Task: estimate the RPBE ΔSCF on r2SCAN+rVV10 geometries result for a surface Ru atom (bonded to 9 Ru, and to O of the adsorbate; level with the adsorbate-free surface's top heavy atom) beside intact adsorbed BuPO3H2 on pristine Ru(0001) (coverage 0.63 per nm²) (remark: its lab check passed, but had no case like this).
Answer: core-level Ru 3d5/2 binding energy (from the Fermi level, calibrated to one measured line) 279.86 eV and core-level Ru 3d5/2 binding-energy shift (relative to the substrate's own line) -0.14 eV

Q: What does r2SCAN meta-GGA give for Ti on the W site at the coincidence interface between tetragonal WSi₂(110) and Ta-terminated TaN(0001) in the WC structure (one solute atom per 0.71 nm², matched at 4:9 surface cells, rotated by 0.2°, TaN strained by 3.1% and 2.3%) (remark: this method missed its lab check; an idealized interface, with no sites tried inside the TaN; the host has moments that may be an artifact; the conductor would break within itself first)?
A: The Rice-Wang change in the work of separation per solute atom (negative if embrittling) (solute on the WSi2 fracture surface) is -0.47 eV and the change in the work of separation per area (solute on the WSi2 fracture surface) is -0.11 J/m².

Q: What does PBEsol ΔSCF on r2SCAN+rVV10 geometries give for an O atom (bonded to O, and to 2 Cu of the surface; one of 2 alike) of intact adsorbed O3 on bare Cu(100) (coverage 0.99 per nm²) (remark: at best metastable, as a reacted form is lower)?
A: The core-level O 1s binding energy (from the Fermi level, calibrated to one measured line) is 531.08 eV.

Q: What does DFT (PBEsol) give for AlN:Mg (layered hexagonal, planarity enforced, Mg = 6.25% of cations, compensating V_N = 2.08% of N sites) (stress-free, one quasi-random Al45Mg3N47 cell) (remark: the same calculation in HSE06 missed its lab check)?
A: The computed band gap (counting any defect levels) is 1.0 eV.

Q: What does PBEsol on HSE06 geometries give for substitutional Se adjacent to substitutional Au (Se(Si)–Au(Si)) in elemental silicon (charge +1, spin 1, about C3v symmetry, nucleus: Au with 3 Si at 2.40 Å and 1 Se at 2.74 Å, part of the defect and with the most spin) (remark: transition-metal guests' couplings missed their lab check; the ground state is unsure; the orbital term is left out, and may be large)?
A: The isotropic ¹⁹⁷Au hyperfine coupling a is -20.0 MHz and the axial ¹⁹⁷Au hyperfine coupling b (A∥ = a + 2b) is -9.09 MHz.

Q: What does rev-vdW-DF2//r2SCAN+rVV10 give for the etch step *Ga + *AsH + HF(g) + HF(g) → *Ga-F + *AsH-H + HF(g) (HF splitting its H-F bond over Ga and AsH, with a second HF as the proton's relay) on GaAs(100) (2×2) with As-dimer termination, one H on each dimer (1.28 nm² cell) (remark: not checked against measurements)?
A: The co-adsorption energy of both molecules before reaction (negative if bound) is -0.75 eV, the reaction energy (from the separated reactants to the separated products) is -0.27 eV, the reaction energy (from the separated reactants to the adsorbed products, before desorption) is -0.71 eV and the desorption energy of the gaseous product is 0.44 eV.

Task: estimate the LAK on r2SCAN geometries result for a Ga atom (bonded to 4 O; 1.93 Å from the defect) at an O vacancy (charge 0; the missing O was bonded to 3 Ga; nearest metals Ga at 1.5 Å, Ga at 1.7 Å, Ga at 1.9 Å, Ga at 3.6 Å and Ga at 3.6 Å) in In-Ga-O in the amorphous phase (In:Ga at. ratio 1:5) (remark: such values missed their lab check; a learned potential made the glass).
Answer: quadrupole coupling C_Q of ⁷¹Ga -24.0 MHz

Task: estimate the r2SCAN meta-GGA result for aluminum vacancy near the Al₂O₃/Al₀.₂₅Ga₀.₇₅N(0001) interface (6.0 Å into the Al0.25Ga0.75N from interface 1, the Ga face, (0001), of Al0.25Ga0.75N against Al2O3, at a site bonded to 4 N) (remark: one site in one model; a broken-symmetry spin state; the same calculation in HSE06 missed its lab check).
Answer: effective correlation energy U (charge 0) 0.89 eV

Task: estimate the HSE06 hybrid DFT result for a Ge vacancy near the pseudomorphic Si₀.₅Ge₀.₅/Si(001) interface (2.1 Å into the Si0.5Ge0.5 from interface 1, at a site bonded to 4 Si, Fermi level at the VBM of Si0.5Ge0.5, against Ge) (remark: one site in one model; a nearby site is lower; a lower state of another sort isn't counted; not converged with the cell's size; not checked against measurements).
Answer: formation energy (charge -2) 4.34 eV

Task: estimate the HSE06 hybrid DFT result for oxygen interstitial defect in a-In-Zn-O, In/Zn = 5/1 (at a site where it rests at charge 0 as a peroxide ion, with O bonded to In at 2.31 Å, In at 2.36 Å, In at 2.42 Å, and O bonded to Zn at 2.06 Å, In at 2.20 Å, In at 2.39 Å) (remark: a learned potential made the glass; not checked against measurements, and a related check on crystals missed; a single hole may be bound too weakly; one site in one model; a lower form of another sort isn't counted).
Answer: effective correlation energy U -1.13 eV

Task: estimate the r2SCAN ΔSCF on r2SCAN+rVV10 geometries result for a Si atom (bonded to 3 H, and to Ir of the surface) of intact adsorbed SiH3 on 0.25 ML O(fcc)/Ir(111)-(2×2) (coverage 0.98 per nm²) (remark: not checked against measurements; at best metastable, as a reacted form is lower).
Answer: core-level Si 2p3/2 binding-energy shift (relative to Si bonded to 4 H in gaseous SiH4, after adding the adsorbate-free surface's work function) -2.76 eV, initial-state part of the Si 2p3/2 shift (relative to Si bonded to 4 H in gaseous SiH4, after adding the adsorbate-free surface's work function) 0.37 eV and final-state (screening) part of the Si 2p3/2 shift (relative to Si bonded to 4 H in gaseous SiH4, after adding the adsorbate-free surface's work function) -3.13 eV

Task: estimate the PBEsol ΔSCF on r2SCAN+rVV10 geometries result for a surface N atom (bonded to 2 H and Al, and to Si of the adsorbate; 0.1 Å above the adsorbate-free surface's top heavy atom; one of 2 alike) beside intact adsorbed SiCl4 on AlN(101̄0) with one NH₂ on each surface Al atom and one H on each surface N atom (coverage 1.08 per nm²) (remark: its lab check passed, but had no case like this).
Answer: core-level N 1s binding energy (from the vacuum level of the adsorbate-free surface, calibrated to one measured line) 403.02 eV and core-level N 1s binding-energy shift (relative to the substrate's own line) 2.07 eV

Task: estimate the HSE06+D3(BJ) result for interstitial H near the interface of amorphous Al2O3 on SnO(001) (0.0 Å into the SnO from interface 1, bonded to 1 O at charge +1, bonded to 1 Sn at charge -1) (remark: one site in one model; includes a wider rearrangement of the stack; the H stays a proton, with its electrons on the stack's own atoms; its depth differs with its charge; this method missed its lab check).
Answer: effective correlation energy U (charge 0) -2.06 eV

Q: What does HSE06 ΔSCF on r2SCAN+rVV10 geometries give for a Hf atom (bonded to 4 I, and to O of the surface) of intact adsorbed HfI4 on amorphous Si2N2O with 1.7 NH2, 3.4 OH and 3.4 NH per nm² (coverage 0.85 per nm²) (remark: not checked against measurements; one small patch, and a learned potential made the glass; the surface is metastable, as it has a lower form; a bond of the surface opens; less sure for a transition metal in a compound)?
A: The core-level Hf 4f7/2 binding-energy shift (relative to Hf bonded to 4 I in gaseous HfI4) is -2.22 eV.

Task: estimate the binary-encounter-Bethe (BEB) theory on G0W0 levels//ωB97X-D3(BJ) result for gaseous TaH4 (name: tantalum tetrahydride) (remark: not checked against measurements).
Answer: total electron-impact ionization cross section at 8 eV 0.0282 Å², total electron-impact ionization cross section at 10 eV 0.250 Å², total electron-impact ionization cross section at 12 eV 0.621 Å², total electron-impact ionization cross section at 15 eV 2.10 Å², total electron-impact ionization cross section at 20 eV 4.20 Å² and total electron-impact ionization cross section at 30 eV 6.44 Å²

Q: What does r2SCAN on r2SCAN+rVV10 geometries give for a C atom (in a molecule with no bond to the surface; bonded to N and 3 C; one of 2 alike) of intact adsorbed Mo(NtBu)2(NMe2)2 on hydroxyl-covered (0001) face of alpha-Al₂O₃ bearing 15.3 bridged OH groups per square nanometre (coverage 0.73 per nm²)?
A: The Bader charge of C (ground state) is 0.47 e, the Bader charge of C (with the core hole, counting its charge) is -0.65 e and the adsorbate's gain of Bader electrons with the core hole (which overstates the charge transfer) is 0.06.

Q: What does r2SCAN+rVV10//rev-vdW-DF2 give for the SiH₃CH₃* → SiH₂CH₃* + H* elementary reaction on Si-terminated IrSi ((011) facet, axes b < a < c) with an F precoverage of 5.1 per nm² (1.57 nm² cell) (remark: not checked against measurements; it may split as it lands)?
A: The reaction energy (each species adsorbed separately) is -1.96 eV.

Task: estimate the G0W0@ωB97X-D3(BJ)//ωB97X-D3(BJ) result for gaseous GeF(dmamp) (name: (1-dimethylamino-2-methyl-2-propoxo)fluorogermanium) (remark: not checked against measurements).
Answer: binding energy of occupied level 22 (counted from the highest, with levels of like energy grouped) 20.7 eV, binding energy of occupied level 23 (counted from the highest, with levels of like energy grouped) 22.3 eV, binding energy of occupied level 24 (counted from the highest, with levels of like energy grouped) 23.2 eV, binding energy of occupied level 25 (counted from the highest, with levels of like energy grouped) 23.9 eV, binding energy of occupied level 26 (counted from the highest, with levels of like energy grouped) 24.7 eV and binding energy of occupied level 27 (counted from the highest, with levels of like energy grouped) 29.3 eV

Q: What does rev-vdW-DF2//r2SCAN+rVV10 give for SiH(NMe2)3 adsorbed on bare bixbyite In2O3(111) (coverage 0.56 per nm², intact) (remark: not checked against measurements; at best metastable, as a reacted form is lower in r2SCAN+rVV10)?
A: The adsorption energy (negative if bound) is -1.33 eV.

Q: What does r2SCAN meta-GGA give for the Ti_Al-C_i pair in ruthenium monoaluminide [Pm3̄m] (CsCl type structure, 108-site supercell, 4.52 Å apart, sharing 1 host neighbour, C beside 2 Al and 4 Ru)?
A: The shortest C-Al distance is 1.92 Å.

Q: What does r2SCAN meta-GGA give for a Zn atom (bonded to 4 O; 4.00 Å from the defect) at an O vacancy (charge 0; the missing O was bonded to 1 In and 2 Zn; nearest metals Zn at 1.2 Å, In at 1.8 Å, Zn at 2.5 Å, Zn at 3.3 Å and Zn at 3.3 Å) in amorphous In-Ga-Zn oxide (In:Ga:Zn = 2:1:3) (remark: such values missed their lab check; a learned potential made the glass)?
A: The quadrupole coupling C_Q of ⁶⁷Zn is -9.9 MHz and the field-gradient asymmetry η is 0.68.

Q: What does DD-r2SCAN give for substitutional Sc on the Ga site adjacent to substitutional P on the N site (Sc(Ga)–P(N)) in gallium mononitride (net spin 1 μB at charge +1 and 0 μB at charge 0) (remark: the pair isn't bound at some charges; from an extrapolated curve; such values missed their lab check)?
A: The relaxation energy (charge +1, from the geometry of charge 0) is 0.47 eV and the Huang Rhys factor (charge +1, from the geometry of charge 0) is 11.

Task: estimate the DD-PBE0 on HSE06 geometries result for substitutional Mg on the Zr site adjacent to substitutional C on the O site (Mg(Zr)–C(O)) in monoclinic zirconium oxide [P2₁/c] (charge -1, spin 1/2, on the O site with 3 Zr at a mean 2.09 Å, about C1 symmetry, nucleus: O with 4 Zr at 2.05 to 2.28 Å, 2.59 Å from the atom with the most spin) (remark: this charge is never the stable one).
Answer: isotropic ¹⁷O hyperfine coupling a -12.5 MHz, axial ¹⁷O hyperfine coupling b (A∥ = a + 2b) -3.08 MHz, quadrupole coupling eQVzz/h of ¹⁷O -1.08 MHz and net spin on the atom (in its Voronoi cell) 0.021 electrons

Task: estimate the r2SCAN meta-GGA result for an added Co atom in a-LaAlO₃ (charge -1, mean over cells' lowest sites) (remark: a learned potential made the glass).
Answer: Bader charge of Co -0.32 e and net spin moment 0.0 μB